Calculated properties

Crystal & Symmetry & Method & Result \\
\hline
BaLaB$_{2}$O$_{6}$ & R$\bar{3}$ & r2SCAN & nearest-neighbour bond length d(B–O) 1.37 Å; nearest-neighbour bond length d(La–O) 2.42 Å; nearest-neighbour bond length d(Ba–O) 2.72 Å \\
V$_{3}$Ba$_{2}$HP$_{6}$O$_{22}$ & P$\bar{1}$ & r2SCAN+U & nearest-neighbour bond length d(H–O) 1.19 Å; nearest-neighbour bond length d(P–O) 1.50 Å; nearest-neighbour bond length d(V–O) 1.92 Å; nearest-neighbour bond length d(Ba–O) 2.70 Å \\
Ag$_{2}$CuMg$_{3}$Y$_{3}$ & P$\bar{6}$2m & r2SCAN & nearest-neighbour bond length d(Mg–Cu) 2.73 Å; nearest-neighbour bond length d(Mg–Ag) 2.96 Å; nearest-neighbour bond length d(Y–Cu) 3.09 Å \\
MoFe$_{2}$Ba$_{3}$O$_{9}$ & P$\bar{3}$m1 & r2SCAN+U & nearest-neighbour bond length d(Mo–O) 1.93 Å; nearest-neighbour bond length d(Fe–O) 1.94 Å; nearest-neighbour bond length d(Ba–O) 2.84 Å \\
Na$_{3}$CmF$_{8}$ & I4/mmm & r2SCAN & closest curium–fluorine separation 2.20 Å; nearest-neighbour bond length d(Na–F) 2.38 Å \\
Pd$_{6}$Mg$_{5}$Sc & P2/m & r2SCAN & nearest-neighbour bond length d(Mg–Pd) 2.74 Å; nearest-neighbour bond length d(Sc–Pd) 2.75 Å \\
La3InSn4 & Fmm2 & r2SCAN & nearest-neighbour bond length d(In–Sn) 2.98 Å; minimum Sn–Sn interatomic distance 3.00 Å; nearest-neighbour bond length d(La–Sn) 3.09 Å \\
BiGa$_{5}$Sr$_{5}$ & P$\bar{6}$m2 & r2SCAN & minimum Ga–Ga interatomic distance 2.68 Å; nearest-neighbour bond length d(Sr–Ga) 3.28 Å; nearest-neighbour bond length d(Sr–Bi) 3.34 Å \\
Na2Cu(CO3)(SO4) & P21/m & r2SCAN & nearest-neighbour bond length d(C–O) 1.24 Å; nearest-neighbour bond length d(S–O) 1.46 Å; nearest-neighbour bond length d(Cu–O) 1.98 Å; nearest-neighbour bond length d(Na–O) 2.29 Å \\
BaMg2In & P4/nmm & r2SCAN & nearest-neighbour bond length d(Mg–In) 2.98 Å; nearest-neighbour bond length d(Ba–In) 3.60 Å \\
Tl$_{2}$ZrP$_{2}$O$_{8}$ & P$\bar{3}$ & r2SCAN & nearest-neighbour bond length d(P–O) 1.52 Å; nearest-neighbour bond length d(Zr–O) 2.08 Å; nearest-neighbour bond length d(Tl–O) 2.75 Å \\
ZnCuNi$_{6}$ & P$\bar{6}$m2 & r2SCAN & minimum Ni–Ni interatomic distance 2.44 Å; nearest-neighbour bond length d(Ni–Cu) 2.48 Å; nearest-neighbour bond length d(Ni–Zn) 2.48 Å \\